Simulation summary

- BaSO3 (space group Pm): r2SCAN elastic constant (C11) 102 GPa, elastic constant (C12) 48.1 GPa, elastic constant (C13) 23.4 GPa, elastic constant (C22) 102 GPa, elastic constant (C23) 27.5 GPa, elastic constant (C33) 86.4 GPa
- yttrium nickel germanide Y$_{3}$NiGe$_{3}$ (space group C2/m): r2SCAN elastic constant (C46) 6.3 GPa
- Fe$_{4}$Rh$_{3}$Pt$_{2}$ intermetallic (space group C2/m): r2SCAN elastic constant (C11) 302 GPa, elastic constant (C12) 206 GPa, elastic constant (C13) 148 GPa, elastic constant (C22) 287 GPa, elastic constant (C23) 155 GPa, elastic constant (C33) 342 GPa
- orthorhombic W$_{3}$Sc$_{2}$O$_{12}$: r2SCAN elastic constant (C11) 51.5 GPa, elastic constant (C12) 6.5 GPa, elastic constant (C13) 2.1 GPa, elastic constant (C22) 95.5 GPa, elastic constant (C23) 45.9 GPa, elastic constant (C33) 92.7 GPa